When Y2Ti2Co15 [R-3m] is calculated with DFT (r2SCAN), the plasma energy ħω_p is 2.76 eV, the Fermi velocity v$_F$ (rms) is 2.51 ×10⁵ m/s, the resistivity–mean free path product (ρλ) is 20.4 ×10⁻¹⁶ Ω m², the minimum plasma energy ħω_p is 2.70 eV, the max. plasma freq. is 2.79 eV and the electrical resistivity times electron mean free path (ρ·λ) for transport along the best axis is 20.1 ×10⁻¹⁶ Ω m².
When ReFeP [No. 62] is calculated with DFT (r2SCAN), the plasma energy ħω_p is 1.17 eV, the Fermi velocity v$_F$ (rms) is 1.53 ×10⁵ m/s, the resistivity–mean free path product (ρλ) is 67.4 ×10⁻¹⁶ Ω m², the minimum plasma energy ħω_p is 0.89 eV, the max. plasma freq. is 1.38 eV and the electrical resistivity times electron mean free path (ρ·λ) for transport along the best axis is 53.4 ×10⁻¹⁶ Ω m².
When Rb2PuZrSe4 [P2/m] is calculated with r2SCAN+rVV10, the plasma energy ħω_p is 1.37 eV, the Fermi velocity v$_F$ (rms) is 2.10 ×10⁵ m/s, the resistivity–mean free path product (ρλ) is 69.8 ×10⁻¹⁶ Ω m², the minimum plasma energy ħω_p is 0.09 eV, the max. plasma freq. is 1.92 eV and the electrical resistivity times electron mean free path (ρ·λ) for transport along the best axis is 38.2 ×10⁻¹⁶ Ω m².
When ordered BaAuSb$_{0.5}$As$_{0.5}$ [No. 187] is calculated with r2SCAN+rVV10, the plasma energy ħω_p is 1.22 eV, the Fermi velocity v$_F$ (rms) is 5.21 ×10⁵ m/s, the resistivity–mean free path product (ρλ) is 196 ×10⁻¹⁶ Ω m², the minimum plasma energy ħω_p is 0.23 eV, the max. plasma freq. is 1.49 eV and the electrical resistivity times electron mean free path (ρ·λ) for transport along the best axis is 134 ×10⁻¹⁶ Ω m².
When Mg4Au2Zn [R-3m] is calculated with DFT (r2SCAN), the plasma energy ħω_p is 6.39 eV, the Fermi velocity v$_F$ (rms) is 10.2 ×10⁵ m/s, the resistivity–mean free path product (ρλ) is 13.0 ×10⁻¹⁶ Ω m², the minimum plasma energy ħω_p is 5.82 eV, the max. plasma freq. is 6.66 eV and the electrical resistivity times electron mean free path (ρ·λ) for transport along the best axis is 12.2 ×10⁻¹⁶ Ω m².
We ran r2SCAN+rVV10 on Ag$_2$Sn$_2$Te$_3$ [No. 14] and found that its plasma energy ħω_p is 0.97 eV, its Fermi velocity v$_F$ (rms) is 4.59 ×10⁵ m/s, its resistivity–mean free path product (ρλ) is 247 ×10⁻¹⁶ Ω m², its minimum plasma energy ħω_p is 0.81 eV, its max. plasma freq. is 1.10 eV and its electrical resistivity times electron mean free path (ρ·λ) for transport along the best axis is 201 ×10⁻¹⁶ Ω m².
We ran DFT (r2SCAN) on SrGa$_2$AlGe [No. 44] and found that its plasma energy ħω_p is 4.98 eV, its Fermi velocity v$_F$ (rms) is 8.09 ×10⁵ m/s, its resistivity–mean free path product (ρλ) is 17.6 ×10⁻¹⁶ Ω m², its minimum plasma energy ħω_p is 2.91 eV, its max. plasma freq. is 6.39 eV and its electrical resistivity times electron mean free path (ρ·λ) for transport along the best axis is 11.5 ×10⁻¹⁶ Ω m².
When Sr$_2$AuSn$_6$ [No. 38] is calculated with DFT (r2SCAN), the plasma energy ħω_p is 4.44 eV, the Fermi velocity v$_F$ (rms) is 8.10 ×10⁵ m/s, the resistivity–mean free path product (ρλ) is 21.9 ×10⁻¹⁶ Ω m², the minimum plasma energy ħω_p is 1.55 eV, the max. plasma freq. is 5.51 eV and the electrical resistivity times electron mean free path (ρ·λ) for transport along the best axis is 14.3 ×10⁻¹⁶ Ω m².
When RhAl2 [Fd-3m] is calculated with DFT (r2SCAN), the plasma energy ħω_p is 3.88 eV, the Fermi velocity v$_F$ (rms) is 4.89 ×10⁵ m/s and the resistivity–mean free path product (ρλ) is 16.4 ×10⁻¹⁶ Ω m².
We ran DFT (r2SCAN) on RhCuSn$_4$ [No. 141] and found that its plasma energy ħω_p is 5.02 eV, its Fermi velocity v$_F$ (rms) is 7.74 ×10⁵ m/s, its resistivity–mean free path product (ρλ) is 16.1 ×10⁻¹⁶ Ω m², its minimum plasma energy ħω_p is 4.99 eV, its max. plasma freq. is 5.07 eV and its electrical resistivity times electron mean free path (ρ·λ) for transport along the best axis is 15.8 ×10⁻¹⁶ Ω m².
When Zr$_2$TiBi [No. 123] is calculated with DFT (r2SCAN), the plasma energy ħω_p is 2.12 eV, the Fermi velocity v$_F$ (rms) is 2.59 ×10⁵ m/s, the resistivity–mean free path product (ρλ) is 31.7 ×10⁻¹⁶ Ω m², the minimum plasma energy ħω_p is 2.11 eV, the max. plasma freq. is 2.15 eV and the electrical resistivity times electron mean free path (ρ·λ) for transport along the best axis is 30.6 ×10⁻¹⁶ Ω m².
We ran DFT (r2SCAN) on Pd$_2$AgAu$_3$In$_3$ [No. 189] and found that its plasma energy ħω_p is 6.34 eV, its Fermi velocity v$_F$ (rms) is 10.2 ×10⁵ m/s, its resistivity–mean free path product (ρλ) is 13.0 ×10⁻¹⁶ Ω m², its minimum plasma energy ħω_p is 5.97 eV, its max. plasma freq. is 6.52 eV and its electrical resistivity times electron mean free path (ρ·λ) for transport along the best axis is 12.7 ×10⁻¹⁶ Ω m².
We ran DFT (r2SCAN) on Ti$_4$C$_2$BiSb [No. 187] and found that its plasma energy ħω_p is 4.82 eV, its Fermi velocity v$_F$ (rms) is 4.58 ×10⁵ m/s, its resistivity–mean free path product (ρλ) is 10.4 ×10⁻¹⁶ Ω m², its minimum plasma energy ħω_p is 2.57 eV, its max. plasma freq. is 5.61 eV and its electrical resistivity times electron mean free path (ρ·λ) for transport along the best axis is 7.62 ×10⁻¹⁶ Ω m².
We ran DFT (r2SCAN) on CaYSc [No. 12] and found that its plasma energy ħω_p is 1.50 eV, its Fermi velocity v$_F$ (rms) is 1.71 ×10⁵ m/s, its resistivity–mean free path product (ρλ) is 43.0 ×10⁻¹⁶ Ω m², its minimum plasma energy ħω_p is 0.95 eV, its max. plasma freq. is 1.81 eV and its electrical resistivity times electron mean free path (ρ·λ) for transport along the best axis is 31.8 ×10⁻¹⁶ Ω m².
We ran DFT (r2SCAN) on Zr$_5$Pb$_3$S [No. 193] and found that its plasma energy ħω_p is 2.50 eV, its Fermi velocity v$_F$ (rms) is 3.54 ×10⁵ m/s, its resistivity–mean free path product (ρλ) is 30.1 ×10⁻¹⁶ Ω m², its minimum plasma energy ħω_p is 2.02 eV, its max. plasma freq. is 3.26 eV and its electrical resistivity times electron mean free path (ρ·λ) for transport along the best axis is 18.9 ×10⁻¹⁶ Ω m².
We ran DFT (r2SCAN) on Pd4Bi3 [I4/mmm] and found that its plasma energy ħω_p is 5.31 eV, its Fermi velocity v$_F$ (rms) is 8.87 ×10⁵ m/s, its resistivity–mean free path product (ρλ) is 16.1 ×10⁻¹⁶ Ω m², its minimum plasma energy ħω_p is 4.66 eV, its max. plasma freq. is 5.61 eV and its electrical resistivity times electron mean free path (ρ·λ) for transport along the best axis is 14.7 ×10⁻¹⁶ Ω m².
We ran DFT (r2SCAN) on La$_3$Ni$_2$PdSn$_3$ [No. 189] and found that its plasma energy ħω_p is 2.09 eV, its Fermi velocity v$_F$ (rms) is 3.65 ×10⁵ m/s, its resistivity–mean free path product (ρλ) is 42.6 ×10⁻¹⁶ Ω m², its minimum plasma energy ħω_p is 1.66 eV, its max. plasma freq. is 2.75 eV and its electrical resistivity times electron mean free path (ρ·λ) for transport along the best axis is 22.5 ×10⁻¹⁶ Ω m².
When Mg$_3$GaSn$_2$ [No. 15] is calculated with DFT (r2SCAN), the plasma energy ħω_p is 6.40 eV, the Fermi velocity v$_F$ (rms) is 9.74 ×10⁵ m/s, the resistivity–mean free path product (ρλ) is 12.5 ×10⁻¹⁶ Ω m², the minimum plasma energy ħω_p is 5.51 eV, the max. plasma freq. is 7.64 eV and the electrical resistivity times electron mean free path (ρ·λ) for transport along the best axis is 9.04 ×10⁻¹⁶ Ω m².
We ran DFT (r2SCAN) on La$_6$RuPt$_3$ [No. 14] and found that its plasma energy ħω_p is 1.65 eV, its Fermi velocity v$_F$ (rms) is 2.30 ×10⁵ m/s, its resistivity–mean free path product (ρλ) is 45.8 ×10⁻¹⁶ Ω m², its minimum plasma energy ħω_p is 1.56 eV, its max. plasma freq. is 1.71 eV and its electrical resistivity times electron mean free path (ρ·λ) for transport along the best axis is 43.2 ×10⁻¹⁶ Ω m².
When Hf$_2$V$_3$Al [No. 166] is calculated with DFT (r2SCAN), the plasma energy ħω_p is 1.71 eV, the Fermi velocity v$_F$ (rms) is 1.37 ×10⁵ m/s, the resistivity–mean free path product (ρλ) is 24.8 ×10⁻¹⁶ Ω m², the minimum plasma energy ħω_p is 1.67 eV, the max. plasma freq. is 1.79 eV and the electrical resistivity times electron mean free path (ρ·λ) for transport along the best axis is 22.9 ×10⁻¹⁶ Ω m².
We ran DFT (r2SCAN) on La$_2$Ir$_5$B$_4$ [No. 69] and found that its plasma energy ħω_p is 2.84 eV, its Fermi velocity v$_F$ (rms) is 4.08 ×10⁵ m/s, its resistivity–mean free path product (ρλ) is 26.6 ×10⁻¹⁶ Ω m², its minimum plasma energy ħω_p is 1.74 eV, its max. plasma freq. is 4.01 eV and its electrical resistivity times electron mean free path (ρ·λ) for transport along the best axis is 15.0 ×10⁻¹⁶ Ω m².
When CaSc3Ru2 [P4/mmm] is calculated with DFT (r2SCAN), the plasma energy ħω_p is 3.78 eV, the Fermi velocity v$_F$ (rms) is 4.64 ×10⁵ m/s, the resistivity–mean free path product (ρλ) is 17.8 ×10⁻¹⁶ Ω m², the minimum plasma energy ħω_p is 3.34 eV, the max. plasma freq. is 4.53 eV and the electrical resistivity times electron mean free path (ρ·λ) for transport along the best axis is 13.6 ×10⁻¹⁶ Ω m².
We ran DFT (r2SCAN) on Ta$_3$W [No. 10] and found that its plasma energy ħω_p is 7.18 eV, its Fermi velocity v$_F$ (rms) is 5.97 ×10⁵ m/s, its resistivity–mean free path product (ρλ) is 6.09 ×10⁻¹⁶ Ω m², its minimum plasma energy ħω_p is 6.64 eV, its max. plasma freq. is 7.98 eV and its electrical resistivity times electron mean free path (ρ·λ) for transport along the best axis is 4.94 ×10⁻¹⁶ Ω m².
We ran DFT (r2SCAN) on IrZn [No. 187] and found that its plasma energy ħω_p is 7.27 eV, its Fermi velocity v$_F$ (rms) is 8.88 ×10⁵ m/s, its resistivity–mean free path product (ρλ) is 8.52 ×10⁻¹⁶ Ω m², its minimum plasma energy ħω_p is 6.59 eV, its max. plasma freq. is 8.46 eV and its electrical resistivity times electron mean free path (ρ·λ) for transport along the best axis is 6.37 ×10⁻¹⁶ Ω m².